crystal & case & functional & platinum–iodine distance [Å] \\
\hline
gaseous PtI⁻ & singlet, anion of: platinum monoiodide & ωB97X-D3(BJ) & 2.462 \\